With r²SCAN, we obtain for the (100) surface of Y2Ag2Sn (P4/mbm) (7.6 Å film) (remark: doubtful) an average DOS within approximately ±0.2 eV of the Fermi level of 0.788 states/eV per atom.

Calculations on the (11-20) surface of hcp Au (P63/mmc) (4.3 Å film) with HSE06 (remark: doubtful: it includes the strain energy of another functional's geometry) yield a specific surface energy of 1.01 J/m². As measured, Au (Fm-3m) has a mean surface energy of 1.4 J/m² (solid-vapor).

Calculations on the (101) face of tetragonal Ru5TaSi4 (P4/mmm, tetragonal) (thickness t = 8.6 Å) with r²SCAN yield an average distance from each atom to its closest neighbor of 2.437 angstrom, a vertical distance between the film's topmost and bottommost nuclei of 7.616 angstrom and a shortest interatomic distance d_min of 2.331 angstrom.

With B1WC, we obtain for monoclinic lutetium tungstate (C2/c, monoclinic) a photon energy at which the absorption coefficient reaches 10 μm⁻¹ of 5.321 eV, a power reflection coefficient at 589 nm of 12.80 %, a refractive index at a wavelength of 589 nm of 2.114, an extinction coefficient at 589 nm of 0.000, a refractive index at a wavelength of 193 nm of 2.562 and an extinction coefficient at 193 nm of 1.088.

With GGA-PBEsol, we obtain for trigonal LaCa4Sr2 (P3m1, trigonal) a bulk modulus of 17 GPa.

Calculations on orthorhombic Cd7ZnSeTe7 (Pmm2, orthorhombic) with GGA-PBEsol (remark: doubtful) yield an extinction coefficient at 589 nm of 0.513 and an extinction coefficient at 193 nm of 2.249.

Calculations on a slab model of the (100) surface of Nb2HfSi2 (film thickness ~10 Å, plane indexed on the ordered lattice, Zr replacing the outermost Nb atoms) with GGA-PBEsol yield an average DOS within approximately ±0.2 eV of the Fermi level of 0.720 states/eV per atom.

Calculations on the (110) face of cubic Zn2IrTa (F-43m, cubic) (thickness t = 8.7 Å) with PET-MAD-S 1.6+D3(BJ) (machine-learned potential) yield a specific surface energy of 2.03 J/m².

With GGA-PBEsol, we obtain for trigonal SnInSb (P3m1, trigonal) a calculated Eg of 0.00 eV.

Calculations on the (100) face of tetragonal BiCa2F (P4/nmm, tetragonal) (thickness t = 11.6 Å) with r2SCAN+D3(BJ)-ATM+SOC yield an ionization potential of 2.84 eV.

With r²SCAN, we obtain for the (110) face of cubic MoTa3 (Fm-3m, cubic) (thickness t = 4.6 Å) a specific surface energy of 2.67 J/m².

With HSE12s, we obtain for the (10-10) face of hexagonal Al3As2Sb (P6_3mc, hexagonal) (thickness t = 3.6 Å) an ionization potential of 5.57 eV.